First-principles data

| formula | system | theory | remark | result |
|---|---|---|---|---|
| bare monoclinic ZrO$_2$(001) slab | etch step CF4(g) → CF3 (on 1 O and 1 Zr) + F (on 2 Zr) (CF4 breaking its C-F bond), 1.07 nm² cell | r²SCAN+rVV10 | the surface is metastable, as it has a lower form | scissile F–C bond length in the transition structure 1.96 Å; lower bound on the imaginary frequency of the transition state 327 1/cm |
| amorphous In-Ga-Zn oxide (In:Ga:Zn = 1:3:2) | O atom (bonded to 2 Ga and 1 Zn; 2.91 Å from the defect) at interstitial H (charge +1; as a hydroxyl; nearest metals Ga at 2.4 Å, Zn at 2.6 Å, In at 3.0 Å, Ga at 3.1 Å and Zn at 3.3 Å) | HSE06 on r²SCAN geometries | such values missed their lab check; a learned potential made the glass | ¹⁷O quadrupolar coupling constant C_Q 5.22 MHz |